Simulation summary

Q: What does r²SCAN+U give for CuCo3O4 in Cmcm?
A: The saturation magnetization is 0.30 T and the E(lowest non-FM order) − E(FM) is -78 meV per magnetic atom.